Computed values

Calculations on Ta replacing Si at the (112)[1-10] STGB in C11b WSi₂ (substituting on the most open Si site, one solute atom per 0.82 nm²) with r²SCAN (remark: not checked against measurements) yield an E_seg vs. substitutional solute in bulk WSi₂ (E_seg < 0: segregation favored) of -0.85 eV.